DFT results

| Crystal | Space group | Case | Theory | Theoretical bandgap energy [eV] |
|---|---|---|---|---|
| RbBrF | No. 139 | - | M06-2X | 6.4 |
| ScAg₅ | No. 12 | +1% biaxial strain parallel to (010) | hybrid DFT (HSE06) | 0.0 |